Calculated properties

## tetragonal GeP(110) (I4mm, No. 107), t_film = 7.5 Å
LDA results
work function φ: 4.85 eV

## orthorhombic GeO (Pmn2_1, No. 31), 2D sheet, 1 layer thick
TASK results
ionization energy: 6.17 eV

## trigonal ordered CdS0.25Se0.75 (P3m1, No. 156), neutral sulfur vacancy (V(S)) (site 1 of 2), supercell size: 48 atoms, reference: pure elements
r2SCAN+SOC results
remark: doubtful: it includes the strain energy of another functional's geometry
defect formation enthalpy ΔHf: 3.24 eV

## tetragonal Hf4CN(110) (I4_1md, No. 109), t_film = 10.7 Å
vdW-DF2 results
work function φ: 3.80 eV